Simulation summary

Task: estimate the HSEsol result for CaInVF6 (space group P312).
Answer: average volume per atom 17.6 Å³/atom

Task: estimate the GGA-PBEsol result for Ti2WPt (space group Fm-3m) (remark: doubtful).
Answer: electronic density of states near the Fermi level (within about 0.2 eV) 0.298 states/eV per atom

Q: What does GGA-PBEsol give for Rb2SeBr4 (space group I4/mmm)?
A: The calculated direct gap E_g,dir is 1.854 eV.

Task: estimate the SG4 result for dipotassium ditelluride (space group Pbam).
Answer: lowest zone-centre optic mode frequency (negative when imaginary) 14.68 1/cm

Q: What does SCAN+rVV10 give for Pb2NbO4 (space group I4/mmm)?
A: The average volume per atom is 15.0 Å³/atom.

Task: estimate the PET-OMat-S (machine-learned potential) result for MoCr5 (space group C2/m).
Answer: bulk elastic modulus 211 GPa

Q: What does r²SCAN give for Sc3Ag2Zn (space group P4/mmm)?
A: The average volume per atom is 19.4 Å³/atom.

Task: estimate the GGA-PBEsol result for Ba2Cu2Cd2S5 (space group C2/m) (+2% uniaxial strain along [001]) (remark: without LO-TO splitting).
Answer: top zone-centre optical mode 295 1/cm